Crystal	System	Theory	Remark	Result
Ru(0001)-(2×2) with 0.25 ML of O in hcp sites	Al atom (bonded to 3 N, and to O of the surface) of intact adsorbed Al(NMe2)3, θ = 0.99 nm⁻²	r2SCAN ΔSCF on r2SCAN+rVV10 geometries	not checked against measurements	core-level Al 2p3/2 binding-energy shift (relative to Al bonded to 3 N in gaseous Al(NMe2)3, after adding the adsorbate-free surface's work function) -0.45 eV; initial-state part of the Al 2p3/2 shift (relative to Al bonded to 3 N in gaseous Al(NMe2)3, after adding the adsorbate-free surface's work function) 1.45 eV; final-state (screening) part of the Al 2p3/2 shift (relative to Al bonded to 3 N in gaseous Al(NMe2)3, after adding the adsorbate-free surface's work function) -1.90 eV
N_O+F near the a-SiO2/a-InGaZnO4 interface (model 2)	in the amorphous InGaZnO4, 1.5 Å away from interface 1	HISS	one site in one model; the glass itself may hold the carrier; includes a wider rearrangement of the stack; an unsure charge correction; its depth differs with its charge; the same calculation in HSE06 missed its lab check	(+4/+3) charge transition level above the a-InGaZnO4 VBM 0.35 eV
polar orthorhombic (Pca21) ZrO2 with Ti on 12.5% of the cation sites	(001) film at 0% biaxial strain, one quasi-random Zr28Ti4O64 cell	DFT-r2SCAN	not checked against measurements	mean strain-clamped static permittivity, electronic plus ionic 32.5; out-of-plane static relative permittivity of the film, strain-clamped 37.7; ε_∞ (mean) 5.22; static relative permittivity ε_r along the long axis a at constant strain 24.2; static dielectric tensor component ε_22 at constant strain 35.5; polar-axis (c) static dielectric constant, strain-clamped 37.7
silicon	substitutional Mn impurity, charge -1, spin 2, about Cs symmetry, nucleus: Mn with 4 Si at 2.43 to 2.47 Å, part of the defect and with the most spin	DFT-HSE06	not checked against measurements; may be spin-contaminated	manganese-55 quadrupolar coupling constant 69.4 MHz; asymmetry parameter of the electric-field-gradient (EFG) tensor 0.06